DFT results

## Fe5Co2Pd2Ni in P4/mmm
DFT-PBEsol results
compression modulus: 209 GPa

## BaO in F-43m
AM05 results
compression modulus: 55 GPa
experiment: BaO (halite, Fm-3m): bulk modulus 66.2 GPa (298 K, isothermal, K' fixed at 5.7)

## Pd7InGe2 in I4/mmm
DFT-PBEsol results
compression modulus: 168 GPa

## YMoN3 in Cmcm
PET-OMAD-S (machine-learned potential) results
compression modulus: 152 GPa